Simulation summary

We ran GGA-PBEsol on AlAuS₂ (P4₂/m) and found that its bulk elastic modulus is 13 GPa.

We ran HSE on Ge₅Si₂C (P3m1) and found that its calculated bandgap energy is 0.00 eV.

We ran rVV10 on MoTa₂Se₄Te₂ (P3m1) (-1.2% [112̄0] uniaxial strain) and found that its average lateral strain is 0.236 %.

We ran DD-PBE0 on ordered Mg₀.₅Cd₀.₅O (R3̄m) (+1% isotropic strain within the (0001) plane) and found that its calculated lowest direct bandgap is 3.681 eV.

We ran SevenNet-l3i5 (machine-learned potential) on CuPdSb₂ (P3̄m1) and found that its volume per atom is 20.3 A^3/atom.

When Hg4SeSPo2 (I-4) is calculated with PET-MAD-S 1.6+D3(BJ) (machine-learned potential) (remark: without LO-TO splitting), the ω_max(Γ) is 224 1/cm.

When Ga₂AgCuSe₂Te₂ (P1) is calculated with r²SCAN, the calculated bandgap energy is 0.59 eV.

When HgBa₂O₂Cl₂ (C2/m) (fixed Sr₂HgO₂Cl₂ cell) is calculated with r²SCAN, the calculated bandgap energy is 4.29 eV.